| formula | symmetry | system | theory | effective mass of electrons [m_e] |
|---|---|---|---|---|
| ZnSnF$_{6}$ | R$\bar{3}$ | - | HSE06 with spin-orbit coupling where it matters | 0.55 |
| BePt$_{2}$S$_{3}$ | I$\bar{4}$m2 | carriers: both | HSE06 with spin-orbit coupling where it matters, over all directions | 0.45 |
| NH$_{4}$LiZnBr$_{4}$ | Pna2$_{1}$ | - | r²SCAN, without spin-orbit coupling, over all directions | 0.43 |
| chalcopyrite BeGeP$_{2}$ | - | - | HSE06 with spin-orbit coupling where it matters, over all directions | 0.43 |
| monoclinic GaAlO$_{3}$ | C2/m | - | r²SCAN, without spin-orbit coupling, over all directions | 0.36 |
| Zn2CuLuTe4 | R3m, no. 160 | - | r²SCAN+rVV10, without spin-orbit coupling, over all directions | 0.48 |